formula & system & functional & remark & result \\
\hline
Sr on the Hf sublattice at the 180° domain boundary on (010) in polar orthorhombic HfO$_2$ (Pca2_1, No. 29) & defect of charge -2 at (0, 0, 0) in paraelectric parent coordinates, one per 53 Å² of wall, tetragonal pattern unreversed, polar layers unshifted & r2SCAN+rVV10 & not checked against measurements; the wall slides freely from some places; uncorrected for its images' field, which can attract the wall & E$_{bind}$ (defect–wall, positive when attractive) 0.201 eV \\
the reaction CCHCH2CHCCH2CH2CHO* + O* → CCHCH2CCCH2CH2CHO* + OH* on Ru(0001) & - & optB88-vdW//rev-vdW-DF2 & the same calculation in rev-vdW-DF2 missed its lab check & activation energy relative to the separately adsorbed reactants 1.35 eV \\
bare GaN(10-10) & etch step *NH2 + *NH → *N + NH3(g) (NH3 forming from NH2 and a neighbouring NH; once the site has reacted with 3 HCl), 0.99 nm² cell & transition-state theory on HSE06-D3(BJ)//r2SCAN+rVV10 & not checked against measurements; the initial surface may have a lower form; the products lie above the transition state & log₁₀ k at 25 °C (barrier crossing, k in s⁻¹) -40.5; log₁₀ k at 250 °C (barrier crossing, k in s⁻¹) -17.1; log₁₀ k at 600 °C (barrier crossing, k in s⁻¹) -4.6 \\
PF$_3$* → PF$_2$* + F* on Al/Rh-terminated RhAl(110) & - & rev-vdW-DF2 & not checked against measurements & ΔE$_r$ (each adsorbed species calculated separately) -0.20 eV \\